## W3Ge2Si4 (C2/m), (001) surface, 13.7 Å film
DFT (PBEsol) results
electronic DOS in a window of about ±0.2 eV centered on the Fermi energy: 0.517 states/eV per atom

## orthorhombic SnO (Pmn21), two-dimensional crystal, 4 layers
r2SCAN+rVV10 results
calculated min. direct gap: 2.384 eV
observed: bulk SnO (P4/nmm): smallest direct gap 2.5 eV

## CdI2-type PdTe2(11-20), 8.1 Å film
DFT (PBEsol) results
work function: 4.74 eV

## Y2Si3N4O3 melilite(100), 11.4 Å film
DFT (PBE) results
calculated E_g: 1.66 eV

## 1T-SnSe2 (P-3m1), sheet, 5 layers
PBE+D3(BJ) results
⟨d_NN⟩: 2.726 Å
geometric thickness (center to center of the outermost atoms): 27.30 Å
average layer spacing d_avg: 6.029 Å

## orthorhombic SiO2(100) (Pna21), 10.3 Å film
HSE06 hybrid DFT results
ionisation energy: 8.07 eV
observed: SiO2 (amorphous): ionisation energy 9.4 eV

## monoclinic ordered Mg0.5Cd0.5Cu2SiSe4 (Pm)
DFT (PBE) results
directional harmonic mean hole mass ⟨1/m_h*⟩⁻¹: 0.298 m₀

## orthorhombic HfGe2 (Cmcm), Bi_Ge (6-fold site), 25% Bi
revTPSS results
electronic DOS in a window of about ±0.4 eV centered on the Fermi energy: 0.457 states/eV per atom